Formula; Space group; System; Functional; Remark; Computed min. direct gap [eV]
(110) monoclinic Pb3Se2Te surface; P2/m; 11.4 Å thin film; PBEsol; -; 0.430
(001) monoclinic SrCuInSe3 surface; P2_1/m; 17.0 Å thin film; PBEsol; doubtful: the gap is so narrow that the bands may be crossed or inverted; 0.098